Computed values

Within r2SCAN, La₂ScPt₃Al₄ [P-4m2, tetragonal] is found to have a distance between the nearest platinum and aluminum atoms of 2.50 Å, a distance between the nearest scandium and aluminum atoms of 2.76 Å and a distance between the nearest lanthanum and aluminum atoms of 3.26 Å.

Ca₃Y₃ScS₈ [R-3m, rhombohedral] was studied in r2SCAN, where its distance between the nearest scandium and sulfur atoms equals 2.64 Å, its distance between the nearest yttrium and sulfur atoms equals 2.75 Å and its distance between the nearest calcium and sulfur atoms equals 2.80 Å.